First-principles data

MgAs2O6 in P-31m
functional: r2SCAN+D4
mean atomic volume: 10 A^3/atom

Ruddlesden-Popper Ba2ZrO4 in I4/mmm, +2% uniaxial strain along [100]
functional: PBEsol
remark: without LO-TO splitting
highest phonon wavenumber at q = 0 (without LO–TO splitting): 541 cm⁻¹

Mo2CuB2 in Immm
functional: MACE-MPA-0 (machine-learned potential)
mean atomic volume: 11 A^3/atom

Heusler ZrPd2Sn
functional: HSE06
computed band gap: 0.0 eV